Calculated properties

r2SCAN+rVV10 predicts that C16H11ClN2OS2 (P-1) has a quadrupole coupling size (Cl) of 68.1 MHz and a highest NQR line (Cl) of 34.2 MHz.
r2SCAN predicts that intermetallic Ta<sub>3</sub>VCr<sub>7</sub>Al (P3m1, trigonal) has a quadrupole coupling size (Al) of 0.845 MHz and a highest NQR line (Al) of 0.253 MHz.